YScSe2 (R-3m) / r²SCAN / Y 4d contribution to N(E$_{F}$) in states per eV per Y atom 0.74 / Sc 3d contribution to N(E$_{F}$) in states per eV per Sc atom 1.16 / Se 4p contribution to N(E$_{F}$) in states per eV per Se atom 0.072
Rh$_{2}$NiMg$_{6}$ (No. 136) / r²SCAN / Ni 3d contribution to N(E$_{F}$) in states per eV per Ni atom 0.73 / Rh 4d contribution to N(E$_{F}$) in states per eV per Rh atom 0.53
NbVMoFe (F-43m) / r²SCAN / Nb 4d contribution to N(E$_{F}$) in states per eV per Nb atom 0.53 / V 3d contribution to N(E$_{F}$) in states per eV per V atom 0.60 / Mo 4d contribution to N(E$_{F}$) in states per eV per Mo atom 0.33 / Fe 3d contribution to N(E$_{F}$) in states per eV per Fe atom 0.54
Pd7AuP2 (I4/mmm) / r²SCAN / Pd 4d contribution to N(E$_{F}$) in states per eV per Pd atom 0.39 / Au 5d contribution to N(E$_{F}$) in states per eV per Au atom 0.24 / P 3p contribution to N(E$_{F}$) in states per eV per P atom 0.60
RhMg$_{2}$ (No. 63) / r²SCAN / Rh 4d contribution to N(E$_{F}$) in states per eV per Rh atom 0.23
Bi$_{3}$Ba (No. 63) / r2SCAN+rVV10 / Ba 5d contribution to N(E$_{F}$) in states per eV per Ba atom 0.36 / Bi 6s contribution to N(E$_{F}$) in states per eV per Bi atom 0.038 / Bi 6p contribution to N(E$_{F}$) in states per eV per Bi atom 0.52
Al$_{3}$ZnSc$_{2}$ (No. 69) / r²SCAN / Sc 3d contribution to N(E$_{F}$) in states per eV per Sc atom 0.80 / Zn 3d contribution to N(E$_{F}$) in states per eV per Zn atom 0.015 / Al 3p contribution to N(E$_{F}$) in states per eV per Al atom 0.21
LaPd2Sn (Pnma) / r²SCAN / La 5d contribution to N(E$_{F}$) in states per eV per La atom 0.44 / La 4f contribution to N(E$_{F}$) in states per eV per La atom 0.040 / Pd 4d contribution to N(E$_{F}$) in states per eV per Pd atom 0.13 / Sn 5s contribution to N(E$_{F}$) in states per eV per Sn atom 0.015 / Sn 5p contribution to N(E$_{F}$) in states per eV per Sn atom 0.33
Al$_{2}$Pd$_{3}$Sc$_{3}$ (No. 193) / r²SCAN / Sc 3d contribution to N(E$_{F}$) in states per eV per Sc atom 0.99 / Pd 4d contribution to N(E$_{F}$) in states per eV per Pd atom 0.14 / Al 3p contribution to N(E$_{F}$) in states per eV per Al atom 0.45
Al$_{6}$MgSc$_{5}$ (No. 71) / r²SCAN / Sc 3d contribution to N(E$_{F}$) in states per eV per Sc atom 0.64 / Al 3p contribution to N(E$_{F}$) in states per eV per Al atom 0.15
SmAgAs2 (P4/nmm) / r²SCAN / Sm 5d contribution to N(E$_{F}$) in states per eV per Sm atom 0.13 / Ag 4d contribution to N(E$_{F}$) in states per eV per Ag atom 0.046 / As 4s contribution to N(E$_{F}$) in states per eV per As atom 0.022 / As 4p contribution to N(E$_{F}$) in states per eV per As atom 0.28
SnGa$_{3}$Ni$_{4}$Ba$_{2}$ (No. 115) / r²SCAN / Ba 5d contribution to N(E$_{F}$) in states per eV per Ba atom 0.42 / Ni 3d contribution to N(E$_{F}$) in states per eV per Ni atom 0.65 / Ga 4s contribution to N(E$_{F}$) in states per eV per Ga atom 0.063 / Ga 4p contribution to N(E$_{F}$) in states per eV per Ga atom 0.47 / Sn 5s contribution to N(E$_{F}$) in states per eV per Sn atom 0.031 / Sn 5p contribution to N(E$_{F}$) in states per eV per Sn atom 0.60